crystal	system	theory	remark	BE(Cu 2p3/2) relative to the Fermi edge with single-line experimental calibration [eV]	Cu 2p3/2 core-level shift with respect to the substrate line [eV]	Cu 2p3/2 CLS in the initial-state approximation, relative to the substrate peak [eV]	final-state component of the Cu 2p3/2 CLS (referenced to the substrate line) [eV]
bare Cu(111)	surface Cu atom (bonded to 9 Cu, and to Cl and Al of the adsorbate; 0.1 Å above the adsorbate-free surface's top heavy atom) beside intact adsorbed AlMe2Cl, coverage 1.14 per nm²	r2SCAN ΔSCF on r2SCAN+rVV10 geometries	its lab check passed, but had no case like this	932.69	-0.11	-0.09	-0.02